Calculated properties

formula & symmetry & system & functional & remark & result & observed \\
\hline
cubic lithium platinum antimonide (Li$_{2}$PtSb) & F$\bar{4}$3m & (110)-oriented surface & DFT-r2SCAN & - & surface formation energy 0.7 J/m2 & - \\
AgAl5Se8 & F-43m & - & r²SCAN+rVV10 & - & formation energy per atom -0.9 eV per atom & - \\
4H polytype of SiC containing 10^17.5 Al atoms/cm³ and 10^17.2 Sn atoms/cm³ as dopants after growth at 1880 °C in a 10^−1 bar hydrogen ambient with anion share 0.5 & - & - & r²SCAN & hydrogen from H2 or its compound with the anion, whichever gives it the lower chemical potential & base-10 logarithm of the hole concentration per cm³ 17.09; base-10 logarithm of the compensating charge per cubic centimeter 13.13; log10 of the solid solubility limit in atoms/cm³ 20.28; dopant supersaturation 0.418 eV & - \\
⅔ As + ⅓ P on Ge(111) at +2.5% strain & - & - & LDA & counted from the hydrogen-terminated face & surface stress change 2.43 N/m & - \\
NbC/AlN/GaN structure under −2.4% strain with a 13-monolayer AlN barrier and In in channel plane 4 & - & - & DFT-PBEsol & planes in order from the GaN & 2DEG density 22.9 10¹²/cm²; average Φ$_{B}$ 2.09 eV; minimum buckling height of the nitride planes 0.60 Å; depth of the 2DEG 7.89 Å; subband splitting ΔE 1.17 eV & - \\
HfO2: polar orthorhombic HfO2 with 1 C and 1 La added, and 1 Hf and 2 O removed, in charge state +1, structure d11b7b & - & - & PBEsol & - & E$_{rel}$ (start = 0) -0.07 eV & - \\
tetragonal Be$_{2}$O$_{4}$Si & I$\bar{4}$2d & - & DFT-PBEsol & - & ρ 3.21 g/cm3 & Be2O4Si (phenakite, R-3): density = 2.98 g/cm³ (measured specific gravity) \\
monoclinic rubidium copper sulfide (Rb$_{2}$Cu$_{9}$S$_{6}$) & P2 & - & PET-MAD corrected by r²SCAN, by classical dynamics & - & activation energy for Cu diffusion in the perfect crystal from MD with a DFT-corrected potential 0.40 eV & - \\